Simulation summary

Within HSE06 ΔSCF on r2SCAN+rVV10 geometries, a Te atom (in C5H14OSbSiTe; bonded to Si and Sb) of the adsorbed product of the step O-Sb(OEt)2* + Te(SiMe3)2 → O-Sb(OEt)(Te(SiMe3))* + SiMe3(OEt) (earlier: Sb(OEt)3 binds at O-H and loses OEt as EtOH) on α-cristobalite SiO2(101) slab with single (Q3) silanols at a coverage of 4.9 nm⁻² (coverage 0.61 per nm²) (remark: not checked against measurements; the product may have lower forms; less sure, as electrons probably drifted into a level that the hole pulls down) is found to have a core-level Te 3d5/2 binding-energy shift (relative to Te bonded to 2 Si in gaseous Te(SiMe3)2) of 0.13 eV.